Calculated properties

When SiF3I adsorbed on Si-terminated HfSi(210) (axes b < c < a) is calculated with detailed balance with unit sticking on rev-vdW-DF2 (remark: this method missed its lab check on binding energies), the log10 of the desorption rate constant in s⁻¹ at 200 °C is 9.3, the log10 of the desorption rate constant in s⁻¹ at 300 °C is 10.4 and the log10 of the desorption rate constant in s⁻¹ at 400 °C is 11.2. We ran PBEsol ΔSCF on r²SCAN+rVV10 geometries on an O atom (in a molecule with no bond to the surface; bonded to H and S; donating an H bond to O) of intact adsorbed MeSO3H on amorphous HfO₂ with 6.7 OH groups/nm² (adsorption density 0.84 nm⁻²) (remark: its lab check passed, but had no case like this; one small patch, and a learned potential made the glass; at best metastable, as a reacted form is lower) and found that its O 1s binding energy (referenced to the vacuum level of the adsorbate-free surface, calibrated to one measured line) is 537.59 eV and its O 1s chemical shift referenced to the substrate's own O 1s line is 3.08 eV. We ran binary-encounter-Bethe (BEB) theory on G0W0 levels//ωB97X-D3(BJ) on gaseous BF3(OMe2) (name: (dimethyl ether)trifluoroboron) (remark: not checked against measurements) and found that its total ionization cross section at an incident electron energy of 200 eV is 10.7 Å², its total ionization cross section at an incident electron energy of 500 eV is 6.78 Å² and its total ionization cross section at an incident electron energy of 1000 eV is 4.25 Å². When ZrSSe(S-Zr-Se)/HfSe₂ in AbC AbC stacking, ZrSSe on top and its atoms listed from the bottom (stacking sequence read from the bottom up, capital letters denote anions, lattice-matched by strain) is calculated with HSE06 on r²SCAN+rVV10 geometries (remark: not checked against measurements), the calculated energy band gap is 1.1 eV. We ran RPBE//rev-vdW-DF2 on CHCNH₂ adsorbed on the Al/Cu-terminated (101) surface of θ-CuAl₂ (remark: the same calculation in rev-vdW-DF2 missed its lab check on binding energies) and found that its ΔG_ads (harmonic approximation, 200 °C, 10 Pa) is -0.44 eV, its ΔG_ads (harmonic approximation, 300 °C, 10 Pa) is -0.16 eV and its ΔG_ads (harmonic approximation, 400 °C, 10 Pa) is 0.12 eV. When the reaction Co(iPr-amd)2* → Co(CH3CH(CH2)NC(CH3)NCH(CH3)CH3)(iPr-amd)* + H* on Co/Si-terminated CoSi(100) precovered with 2.6 CH3 per nm² (1.56 nm² cell, iPr-amd: N,N'-diisopropylacetamidinate) is calculated with RPBE//rev-vdW-DF2 (remark: the clean surface was searched harder than the layer; may be bound too weakly, as this method favours another spin), the transition-state destabilisation relative to the clean surface, both energies referenced to the gas (positive = less stable) is 2.07 eV. When Au on Si's site near the interface of pseudomorphic Si0.75Ge0.25 on Si(001) (2.1 Å into the Si0.75Ge0.25 from interface 1, at a site bonded to 4 Si, Fermi level at the VBM of Si0.75Ge0.25, against fcc Au and Si) is calculated with hybrid DFT (HSE06) (remark: one site in one model; a hybrid's energy for a metal is a doubtful reference; not checked against measurements), the E_form(q = +1) is 1.81 eV, the E_form(q = 0) is 1.90 eV, the E_form(q = -1) is 2.26 eV and the E_form(q = -2) is 3.19 eV. When Hg substituting for Al in sapphire (Al₂O₃) (charge +1, spin 1, about C3 symmetry, nucleus: O with 3 Al at 1.84 to 1.97 Å and 1 Hg at 2.06 Å, 2.06 Å from the atom with the most spin, mean of 3 alike) is calculated with r²SCAN on HSE06 geometries (remark: in a test radical the isotropic part was over 25% off the all-electron value), the isotropic hyperfine parameter a for ¹⁷O is -23.5 MHz and the ¹⁷O anisotropic HFCC A_aniso (A∥ = A_iso + 2A_aniso) is -18.9 MHz. We ran rev-vdW-DF2 on atomic I adsorbed on Al/Ir-terminated IrAl(110) precovered with 7.8 Cl per nm² (1.02 nm² cell) (remark: the layer rearranges into a higher form than its reference, and a lower one may exist) and found that its minimum bond length from adsorbed-species iodine to surface iridium is 2.80 angstrom and its minimum bond length from adsorbed-species iodine to surface aluminum is 3.07 angstrom. When the MoOBr* → MoBr* + O* step on Mo₃Si(110) with Si termination and 8.9 O per nm² preadsorbed (slab cell with a surface area of 1.35 nm²) is calculated with rev-vdW-DF2 (remark: this method puts whole depositions too far uphill; the surface itself rearranges; the layer rearranges into a lower form than its reference; the layer has a lower arrangement that the search missed), the reaction energy at infinite separation of the adsorbed species is -0.09 eV. We ran B3LYP-D4/C-PCM on the second transition state in the aqueous cleavage of the Ge-Si bond of Ge(SiH3)3-SiH3 (a cluster model of SiGe) by F⁻ with NH4⁺ (3 further explicit waters, etchant at 1 mol/L, its parts already together, direct path with no adduct; at this point: H transfer) and found that its distance between the central Ge and the leaving Si is 4.433 angstrom and its imaginary frequency magnitude is 1196 cm⁻¹. We ran r²SCAN+rVV10 on the reaction N-H* + SnMe(NMe2)3 → N-SnMe(NMe2)2* + HNMe2 (first ligand exchange) on β-Si₃N₄(0001) terminated with 6.0 NH₂ and 6.0 NH groups per nm² (A_cell = 1.50 nm²) and found that its pre-reaction HOMO level of the slab relative to E_vac is -4.24 eV, its E_LUMO of the slab vs. vacuum (before the step) is -0.54 eV and its outward dipole moment of the cell at the transition state relative to the unreacted surface is -0.26 e Å. We ran LC-ωPBE-D3(BJ)/SMD//B3LYP-D4 with no outer waters on the aqueous conversion of [Cr(C2H8NO)(OH)(H2O)4]³⁺ (octahedral, quartet, ligand bound by 1 alcohol OH, protonated at amine N and coordinated alcohol O) to [Cr(C2H7NO)(H2O)4]³⁺ (octahedral, quartet, ligand bound by 1 alcohol OH and 1 amine N, protonated at coordinated alcohol O) (balanced by liquid water; ligand, in any protonation state: ethanolamine) (remark: not checked against measurements) and found that its ΔG° at 25 °C is -3.8 kJ/mol. We ran RPBE on CeO₂ [Fm-3m] (cubic fluorite phase, [100] tensile loading, zero lateral and shear stresses) (remark: the same calculation in r2SCAN missed its lab check; in r2SCAN an instability sets in before the peak) and found that its ideal strength in tension (first peak of the true stress vs. strain curve) is 63.7 GPa. When the band of the bend of CH bonded to two C and Hf (the 2nd highest in wavenumber of 6 such; 2 modes per cell) at the reacting site after the step O-H* + HfCp2Me2 → O-Hf(C5H5)2Me* + CH4 on hydroxylated (101) face of α-cristobalite SiO₂ with 4.9 OH nm⁻² present as single silanols (1.6 nm² per periodic cell) is calculated with DFT (PBEsol) (remark: not checked against measurements; the product may have lower forms; rough, from few k-points), the IIR per cell (in-plane, x + y) is 1.0 km/mol. We ran r²SCAN+rVV10 on initially bare Si(111)-(2×2) adatom–rest-atom surface after adsorption of 7.8 HF per nm² (1.53 nm² slab cell) (remark: a rebuilt layer, which a real surface needn't reach) and found that its ⟨q_Bader⟩ before modification, surface Si sites taking up 1 added H is 0.01 e, its mean Bader charge of surface Si bonded to 1 added H, after modification is 0.70 e, its dbb(Si–Si), mean over intact back bonds, before modification, surface Si bonded to 1 added H is 2.376 angstrom and its mean bond distance from surface Si carrying 1 added H to its back-bonded Si neighbors, intact bonds, after modification is 2.342 angstrom. We ran r²SCAN-D4/SMD//B3LYP-D4 with no outer waters on the aqueous conversion of [Ba(C3H3O4)(H2O)8]⁺ (capped square antiprismatic, singlet, ligand bound by 1 carboxyl O, protonated at carboxyl O) to [Ba(C3H3O4)(H2O)6]⁺ (dodecahedral, singlet, ligand bound by 2 carboxyl O, protonated at carboxyl O) (balanced by liquid water; ligand, in any protonation state: malonate) (remark: not checked against measurements) and found that its ΔG° at 25 °C is -12.4 kJ/mol. We ran ωB97M-V/SMD//B3LYP-D4 with no outer waters on aqueous [Mg(H3SiO4)(OH)(H2O)4] (octahedral, singlet, ligand bound by 1 O, protonated at O ×3; ligand, in any protonation state: silicate) and found that its IAO partial charge of Mg is 1.65 e, its IAO charge on the H₃SiO₄ ligand is -1.01 e, its hydroxide ligand IAO charge is -0.73 e, its mean IAO fragment charge per aquo ligand is 0.02 e and its net atomic charge of the most positive H from IAO population analysis is 0.430 e. We ran r²SCAN+rVV10 on the etch step *WCl2 + *Cl → WCl3(g) (the W is an adatom, and takes Cl from the terrace) on W(110) with 0.9 Cl/nm² on the terrace (1.13 nm² slab cell) and found that its change in zero-point energy from initial state to transition state is -0.02 eV. We ran collision-limit rate theory on r²SCAN-D4//ωB97X-D3(BJ) on the gas-phase protolysis InF3 + CH3CH2OH → In(CH3CH2O)F2 + HF (remark: the same calculation in ωB97M-V missed its lab check on rates; no saddle was found, and the real rate may be far lower; the pair may be trapped as a complex) and found that its upper bound on log10(k∞/cm³ molecule⁻¹ s⁻¹) at 100 °C is -12.2, its upper bound on log10(k∞/cm³ molecule⁻¹ s⁻¹) at 200 °C is -11.7, its upper bound on log10(k∞/cm³ molecule⁻¹ s⁻¹) at 300 °C is -11.4 and its upper bound on log10(k∞/cm³ molecule⁻¹ s⁻¹) at 400 °C is -11.2. When the reaction NH3(g) → N(surface) + 3/2 H2(g) on initially bare Al(100), after adsorbing 0.8 N per nm² (1.27 nm² cell) is calculated with rev-vdW-DF2//r²SCAN+rVV10 (remark: r2SCAN+rVV10 missed its lab check; a rebuilt layer, which a real surface needn't reach), the mean ΔE_rxn from zero up to this coverage is -0.39 eV. We ran LAK on r²SCAN geometries on an O atom (bonded to 2 In and 1 Ga at 1.84 to 2.17 Å) in a-In-Ga-O (cation ratio In:Ga = 1:5) (sample 5, generated by quenching, no defect introduced) (remark: such values missed their lab check; a learned potential made the glass) and found that its NQCC C_Q for ¹⁷O is -2.99 MHz. When an O atom (bonded to 4 Zn; 3.27 Å from the defect) at interstitial H (charge -1; as a hydroxyl; nearest metals Zn at 2.4 Å, Zn at 2.9 Å, In at 2.9 Å, Zn at 2.9 Å and In at 3.0 Å) in a-In-Zn-O (cation ratio In:Zn = 1:3) is calculated with DFT (r2SCAN) (remark: not checked against measurements; a learned potential made the glass; it may ionize in a larger cell; metals trap two of the electrons, and in HSE06 such forms are almost never as stable as charge +1; includes a lasting rearrangement of the glass; without the cell's charged background, about 0.2 eV higher per unit of positive charge; with the core hole its sign may differ), the O 1s binding energy shift without final-state effects, relative to the O average in the defect-free film is -0.31 eV and the O 1s binding energy shift in the initial-state approximation, relative to the same atom without the defect is -0.31 eV. We ran LAK on r²SCAN geometries on a Zn atom (bonded to 4 O at 1.90 to 2.13 Å) in amorphous phase of In-Ga-Zn-O with 1:1:2 cation stoichiometry (sample 8, generated by quenching, no defect introduced) (remark: such values missed their lab check; a learned potential made the glass) and found that its zinc-67 quadrupolar coupling C_Q is 30.8 MHz.